(100)-oriented NiTiBaAs2 surface (#119), film 8.0 angstroms in thickness by HSE → calculated band gap 0.00 eV
SrZnSb2 (I4/mmm), (100) surface, 6.5 Å film by GGA-PBEsol → calculated band gap 0.00 eV
ScTi2PtN (I4/mcm), (100) surface, 5.7 Å film by optB88-vdW (remark: doubtful: it includes the strain energy of another functional's geometry) → surface energy σ 2.10 J m-2
(10-11)-oriented ReSc6O12 surface (#148), film 11.7 angstroms in thickness by HISS (remark: doubtful: it includes the strain energy of another functional's geometry) → surface energy σ 1.48 J m-2
γ′-Ni3Al (Pm-3m), Pb substituting for Ni, 4.17% Pb by PBEsol+SOC → density of states within about 0.4 eV of the Fermi energy 0.949 states/eV per atom, total spin magnetic moment of the cell 0.942 μ_B, maximum site-projected spin moment 0.074 μ_B, largest single-atom μ_orb (magnitude) 0.006 μ_B
Mg2HfZn3 (P4/mmm), (110) surface, 8.9 Å film by mBEEF → density of states within about 0.2 eV of the Fermi energy 0.471 states/eV per atom
(001)-oriented Co2Fe surface (#12), film 11.9 angstroms in thickness by SOGGA (remark: doubtful: it includes the strain energy of another functional's geometry) → surface energy σ 3.17 J m-2
Pb5Cd2Se2Te5 (Cm), Sb substituting for Te (site 2 of 5), 1 in 15 by HSE (remark: doubtful: it includes the strain energy of another functional's geometry) → energy of substitution 1.50 eV